DFT results

## Ni₃Pt₃Fe₂ (P4mm)
PBE results
electronic DOS in a window of about ±0.2 eV centered on the Fermi energy: 0.836 states/eV per atom
spin polarisation in the vicinity of the Fermi level: -55.35 %
largest on-site spin moment: 3.063 μB